compound; symmetry; case; functional; remark; result
monoclinic Ru3Ca2O8; C2/m; neutral Cu at an interstitial site (Cu_{i}), 26-atom cell, μ_i = μ_i(pure element); PET-OMat-S (machine-learned potential); -; E_f 1.52 eV
rhombohedral ordered Cd0.4Zn0.6S0.4Se0.6; R3m; (11-20) surface plane, 8.0 Å thick layer; HSE06; -; surface energy σ 0.31 J m-2
PtNi2; Cmcm; -; PBEsol+DMFT; -; "maximum dynamically screened moment of a d shell in the paramagnetic state 0.334 Bohr magnetons; largest unscreened (instantaneous) d-shell local moment 1.064 Bohr magnetons; m*/m_band 1.897"
tetragonal ZnRhHf2; P4/mmm; (110) surface plane, 7.0 Å thick layer; r²SCAN; -; surface energy σ 1.77 J m-2
trigonal Ta2Hf3S3Se7; P3m1; As atom occupying a S lattice site (AsS) (site 2 of 3), site fraction 1/9; rVV10; -; substitutional energy 2.53 eV
Ag4CuAuN2Te8; P-4; -; HSE06; -; electronic density of states near the Fermi level (within about 0.4 eV) 0.237 states/eV per atom
tetragonal ordered Hf0.75Zr0.25C; P4/mmm; neutral H at an interstitial site (H_{i}), 32-atom cell, μ_i = μ_i(pure element); PET-MAD-S 1.6 (machine-learned potential); -; E_f 0.66 eV
monoclinic ordered CaAs0.25P1.75; Cm; -; GGA-PBEsol; -; "electronic density of states near the Fermi level (within about 0.4 eV) 0.186 states/eV per atom; highest zone-center phonon frequency of the computed cell 383.2 cm-1"
hexagonal CuNb6AsP; P-6; -; LDA; -; calculated E_gap 0.00 eV
cubic AlCu2Ti; Fm-3m; Sb atom occupying an Al lattice site (SbAl), site fraction 1/8; GGA-PBEsol; -; electronic density of states near the Fermi level (within about 0.4 eV) 0.508 states/eV per atom
trigonal Zn4HgCdS6; P3m1; neutral S-site vacancy (VS) (site 1 of 6), 36-atom simulation cell; r²SCAN; -; "mean radial shift ⟨Δr⟩ of the defect's first neighbours (negative if inward) -0.348 angstrom; largest atomic shift in the host crystal 0.595 angstrom"
orthorhombic ordered CdS0.5Se0.5; Pmmn; (100) surface plane, 5.8 Å thick layer; GGA-PBEsol; -; calculated E_gap 0.00 eV
orthorhombic Al3Ni3Co; Imm2; (100) surface plane, 6.6 Å thick layer; r²SCAN; -; surface energy σ 2.04 J m-2
TaNbAsP; Pc; Ti substituting for Ta (site 1 of 2), 1 in 8; SG4; doubtful: it includes the strain energy of another functional's geometry; substitutional energy -0.47 eV
rhombohedral Al4Cu; R-3m; (10-11) surface plane, 12.1 Å thick layer; HISS; doubtful: it includes the strain energy of another functional's geometry; surface energy σ 1.04 J m-2
tetragonal Cd4AsSe2I; I-4; -; PET-OMat-S (machine-learned potential); -; bulk modulus B_0 36 GPa